Compound; Case; Method; Remark; Result
EI fragmentation WO2(OH)2 + e⁻ → [OH]⁺ + WO2(OH) + 2e⁻ (gas phase); -; PBE0-D3(BJ)//ωB97X-D3(BJ); not checked against measurements; thermochemical reaction threshold ΔE(0 K) 18.01 eV
non-crystalline InGaZnO4 with 6.9 surface OH groups per square nanometer; "reaction O-H* + Hf(NMe2)4 → O-Hf(NMe2)3* + HNMe2 (Hf(NMe2)4 = tetrakis(dimethylamido)hafnium) at a full inhibitor layer of aniline (bound by aniline + OH* → C6H6N* + H2O; 4.3 per nm²), supercell area 1.16 nm², p_gas = 10 Pa"; transition-state theory on optB88-vdW//r²SCAN+rVV10; "not checked against measurements; a higher saddle may lie on the way; may be too low, as electrons probably enter the slab's coarsely sampled conduction band; one patch of a glass that a learned potential made; the slab has a lower form; with estimated vibrations"; log10 of the forward rate constant from the adsorbed state (s⁻¹) at 250 °C -25.4